First-principles data

Sc2Se2Te, atomically thin sheet by DFT-LDA (remark: doubtful) => conduction band minimum below the vacuum level 5.1 eV
YSc2AlN4 in Cm, monoclinic, +0.75% biaxial strain in the (100) plane by PET-OMAD-S (machine-learned potential) => average volume per atom 11 Å3/atom